First-principles data

Q: What does LAK on r²SCAN geometries give for heavily doped ZnSe (F-43m) with 3.12% substitution of Zn by In ([In] = 6.9×10²⁰ cm⁻³) (neutral dopants in a periodic supercell, undoped r2SCAN lattice parameters, without SOC) (remark: not checked against measurements; its carriers are neither clearly free nor bound)?
A: The mean energy of the minority-spin In s level in the conduction band (above the valence band edge) is 3.14 eV, the bottom of the minority-spin In s level in the conduction band (above the valence band edge) is 3.01 eV, the top of the minority-spin In s level in the conduction band (above the valence band edge) is 3.22 eV, the filling of the minority-spin In s level in the conduction band is 0.0 % and the share on In of the minority-spin In s level in the conduction band is 37 %.

Q: What does r²SCAN+rVV10 give for 1.5% biaxially expanded Ag(111)?
A: The work function is 4.48 eV.

Task: estimate the r2SCAN result for ScN (Fm-3m) (in shear on (111) along [11-2], other stresses relaxed) (remark: not checked against measurements; in r2SCAN an instability sets in before the peak).
Answer: engineering shear strain at the peak stress 42 %

Q: What does r²SCAN ΔSCF on HSE06 geometries give for an O atom (bonded to 1 Si at 1.61 Å, 1 Zr at 2.16 Å and 1 Hf at 2.60 Å; 3.0 Å from the defect's centre; 0.3 Å into the amorphous SiO2 from the interface) at an O vacancy with added Cl (charge -1; 0.6 Å into the orthorhombic Hf0.5Zr0.5O2 from the interface) in a stack of orthorhombic Hf0.5Zr0.5O2(100) on amorphous SiO2 (remark: atoms' shifts narrowly missed their lab check; one small model of the interface; the alloy is an ordered stand-in; includes this model's interface dipole)?
A: The core-level O 1s binding-energy shift (relative to the mean line inside the orthorhombic Hf0.5Zr0.5O2 without the defect) is 0.22 eV.

Q: What does r²SCAN+rVV10 give for the Sb_4 cluster on α-cristobalite SiO2(101) (2.4 OSiMe3/nm², 2.4 OH/nm²) (putative global minimum, unreacted with the surface) (remark: this method missed its lab check; an atom lies within the surface; may include a change of the surface itself; includes the cost of raising sunken adatoms to the surface; includes a change of depth between the clusters)?
A: The energy to detach one atom as an isolated adatom is 3.58 eV.

Task: estimate the PBEsol result for the band of the Hf-Cl stretch of Cl bonded to Hf (the lower in wavenumber of 2 such; one mode per cell) at the reacting site after the step S-H* + HfCl4 → S-HfCl3* + HCl on 2×1-reconstructed (100) face of germanium with each row consisting of identically oriented SH–Ge–Ge–H dimers (1.3 nm² supercell) (remark: the product may have lower forms).
Answer: harmonic wavenumber 315 cm-1

Q: What does r²SCAN on an unrelaxed geometry taken from a crystal give for gaseous Ni(C11H25NPS)2 (C11H25NPS has SMILES CC(C)N=P([S-])(C(C)(C)C)C(C)(C)C) (from the P21/c crystal, 4 f.u. per primitive cell)?
A: The energy of the S = 0 state relative to the S = 1 state is 113 kJ/mol.

Q: What does r2SCAN give for W diffusion via vacancies in aluminium (Fm-3m) (on the Al sublattice, in a pair with one Al vacancy) (remark: not checked against measurements)?
A: The migration barrier (in all three dimensions) is 2.76 eV, the top of the highest hop in which the guest moves (above the lowest guest-vacancy pair) is 2.76 eV and the solute-vacancy binding energy (positive if they attract) is 0.06 eV.

Q: What does r2SCAN give for N-doped Σ3 (112)[1-10] symmetric tilt grain boundary in bcc Ta (area per solute atom of 0.80 nm²) (remark: not checked against measurements; the host has moments that may be an artifact)?
A: The free-surface segregation energy from an interstitial site in bulk Ta (negative if bound) (solute at its most stable site on either fracture surface) is -0.32 eV.

Task: estimate the r²SCAN with HSE06 band edges result for P_O in rhombohedral barium metatitanate (R3m) (each chemical potential set to the energy per atom of the pure element) (remark: an unsure finite-size correction; not checked against measurements).
Answer: formation energy with Fermi level in mid gap 4.33 eV and most stable charge with Fermi level in mid gap 5 e

Task: estimate the LAK on r²SCAN geometries result for an O atom (bonded to 2 In and 2 Zn; to 2 In and 1 Zn without the defect; 3.65 Å from the defect) at interstitial H (charge +1; as a hydroxyl; nearest metals Zn at 2.3 Å, Zn at 2.5 Å, In at 2.8 Å, In at 2.8 Å and In at 3.0 Å) in a-InZnO (In:Zn = 1:3) (remark: such values missed their lab check; a learned potential made the glass; includes a lasting rearrangement of the glass).
Answer: quadrupole coupling C_Q of ¹⁷O 3.28 MHz

Task: estimate the HSE06 result for Y_Zr-La_Zr in monoclinic zirconium(IV) oxide (charge -1, spin 1/2, about C1 symmetry, nucleus: Zr with 7 O at 2.05 to 2.25 Å, 3.07 Å from the atom with the most spin) (remark: this charge is never the stable one; the isotropic part is numerically unsure by about 3 MHz; the isotropic part lacks core polarization).
Answer: isotropic ⁹¹Zr hyperfine coupling a 4.07 MHz